reaction HI* → H* + I* on Ru(0001) precovered with 1.9 (MeCp) per nm², cell cross-section 1.59 nm^2
functional: optB88-vdW//rev-vdW-DF2
remark: the same calculation in rev-vdW-DF2 missed its lab check on clean surfaces' barriers
Ea from the adsorbed reactant: 0.21 eV
reverse barrier height, Eb,rev, from products at infinite separation on the surface: 2.56 eV

MoO2Cl2* → MoOCl2* + O* on Mo(110) precovered with 14.3 Al/nm², cell cross-section 1.12 nm^2
functional: RPBE//rev-vdW-DF2
remark: it may split as it lands
Ea from the adsorbed reactant: 0.50 eV

reaction Rh(acac)(cod)* → Rh(cyclo[CCH2CH2CHCHCH2CH2CH])(acac)* + H* on Rh(211) precovered with 7.3 CO per nm², 1.78 nm² cell, acac: acetylacetonate, cod: 1,5-cyclooctadiene
functional: RPBE//rev-vdW-DF2
remark: the reactant is unbound in this method, so this means little
Ea from the adsorbed reactant: 1.17 eV

reaction Ir(MeCp)(cod)* → Ir(cyclo[C(CH2)CHCHCHCH])(cod)* + H* on Ir(211), cod: 1,5-cyclooctadiene
functional: RPBE//rev-vdW-DF2
remark: an adsorbate's ring lies on the surface, and has nearly left its metal
Ea from the adsorbed reactant: 0.62 eV